crystal  symmetry  system  method  remark  result
PdS2O7  P21/c  (100) surface, ending in Pd over half a plane of O and O, from the bulk band edges  HSE  -  IP 8.87 eV
CdZn2S3  Cc  sulfur on the cadmium site (S_{Cd})  r2SCAN with HSE06 band edges  -  transition level ε(-1/-2) measured from the VBM 2.09 eV; transition level ε(-1/-2) measured down from the CBM 0.73 eV
Ti4Mn2N  Fd-3m  -  r²SCAN  -  volume per atom 13.6 Å³ per atom
GaAl2Sb3  Cc  antimony on the gallium site (Sb_{Ga})  r2SCAN+rVV10 with HSE06 band edges  further charges may be stable  transition level ε(+2/+1) measured from the VBM 0.43 eV; transition level ε(+2/+1) measured down from the CBM 1.15 eV; transition level ε(+1/0) measured from the VBM 0.79 eV; donor ionization energy (+1/0) 0.79 eV
ScAlO3 perovskite  Pnma  (001) face, outermost layer O, subsurface 2 O and Sc  r²SCAN  -  outward relaxation of surface O atoms relative to the slab center -1.12 Å
bcc Fe  Im-3m  (110) surface, ending in Fe over Fe  r²SCAN  -  tensile surface stress τ averaged over in-plane directions 1.7 N/m
BaMg3Ge2  C2/m  (010) face, outermost layer BaMg3Ge2, subsurface BaMg3Ge2  r²SCAN  -  surface formation energy 0.88 J/m2
α′-Ga2S3  Cc  gallium on the sulfur site (Ga_{S}), site 4a at 0.2 0.09 0.63  r2SCAN with HSE06 band edges  further charges may be stable  transition level ε(+3/+1) measured from the VBM 0.51 eV; transition level ε(+3/+1) measured down from the CBM 2.43 eV; transition level ε(+1/0) measured from the VBM 1.65 eV; donor ionization energy (+1/0) 1.29 eV; acceptor ionization energy (0/-1) 2.02 eV; transition level ε(0/-1) measured down from the CBM 0.93 eV
Ba3Sr3Sb2N2  P63/mmc  Li on Sr's site, in the growth that favours it most  r2SCAN+rVV10 with HSE06 band edges  -  formation energy in the +1 charge state with the Fermi level at the valence band maximum 1.61 eV; formation energy in the 0 charge state with the Fermi level at the valence band maximum 1.35 eV; formation energy in the -1 charge state with the Fermi level at the valence band maximum 1.35 eV
InAl2As3  Cc  As on Al's site, site 4a at 0.0 0.42 1  HSE  -  transition level ε(+2/+1) measured from the VBM 0.72 eV; transition level ε(+2/+1) measured down from the CBM 1.32 eV; transition level ε(+1/0) measured from the VBM 1.12 eV; donor ionization energy (+1/0) 0.92 eV; acceptor ionization energy (0/-1) 2.00 eV; transition level ε(0/-1) measured down from the CBM 0.04 eV
Ba2LaFe3O9  P-3m1  (10-11) surface, ending in Ba over O, from the bulk band edges  HSE  -  EA 4.59 eV
SiAsTe3  R-3  Sb on Te's site  r2SCAN+rVV10 with HSE06 band edges  -  acceptor ionization energy (0/-1) 0.01 eV; transition level ε(0/-1) measured down from the CBM 1.02 eV